{"compound": "La₅PS₄", "space_group": "No. 139", "method": "r²SCAN+rVV10", "elongation of the equilibrium shape": 1, "flatness of the equilibrium shape": 1.074, "mean surface energy of the equilibrium shape [J/m²]": 0.81, "formation energy of a 5 nm particle [eV per atom]": -2.163, "sphericity of the equilibrium shape": 0.81}
{"compound": "orthorhombic Sr2Si", "space_group": "Pnma", "method": "r²SCAN+rVV10", "elongation of the equilibrium shape": 1.02, "flatness of the equilibrium shape": 1.06, "share of the equilibrium shape on its main form of face [%]": 19, "mean surface energy of the equilibrium shape [J/m²]": 0.757, "formation energy of a 5 nm particle [eV per atom]": -0.280, "sphericity of the equilibrium shape": 0.95}
{"compound": "Li2MnN2", "space_group": "P-3m1", "method": "r2SCAN", "elongation of the equilibrium shape": 1, "flatness of the equilibrium shape": 3.85, "share of the equilibrium shape on its main form of face [%]": 65, "mean surface energy of the equilibrium shape [J/m²]": 0.54, "formation energy of a 5 nm particle [eV per atom]": -0.585}
{"compound": "In₂Ga₄O₉", "space_group": "No. 165", "method": "r2SCAN", "elongation of the equilibrium shape": 1, "flatness of the equilibrium shape": 1.09, "mean surface energy of the equilibrium shape [J/m²]": 1.36, "formation energy of a 5 nm particle [eV per atom]": -1.844, "sphericity of the equilibrium shape": 0.95}
{"compound": "Sc3CO2", "space_group": "Immm", "method": "r²SCAN+rVV10", "elongation of the equilibrium shape": 1.02, "flatness of the equilibrium shape": 1.082, "mean surface energy of the equilibrium shape [J/m²]": 1.60, "formation energy of a 5 nm particle [eV per atom]": -2.451, "sphericity of the equilibrium shape": 0.84}
{"compound": "Ta₆Mo₅Pt", "space_group": "No. 71", "method": "r2SCAN", "elongation of the equilibrium shape": 1.01, "flatness of the equilibrium shape": 1.02, "mean surface energy of the equilibrium shape [J/m²]": 2.98, "formation energy of a 5 nm particle [eV per atom]": 0.078, "sphericity of the equilibrium shape": 0.95}
{"compound": "rock-salt ScBi", "method": "r²SCAN+rVV10", "elongation of the equilibrium shape": 1, "flatness of the equilibrium shape": 1, "share of the equilibrium shape on its main form of face [%]": 100, "mean surface energy of the equilibrium shape [J/m²]": 0.684, "formation energy of a 5 nm particle [eV per atom]": -0.687, "sphericity of the equilibrium shape": 0.81}
{"compound": "Ni₂B", "space_group": "No. 140", "method": "r²SCAN+rVV10", "elongation of the equilibrium shape": 1, "flatness of the equilibrium shape": 1.02, "mean surface energy of the equilibrium shape [J/m²]": 2.84, "formation energy of a 5 nm particle [eV per atom]": -0.113, "sphericity of the equilibrium shape": 0.97, "share of the equilibrium shape on {001} [%]": 3.5}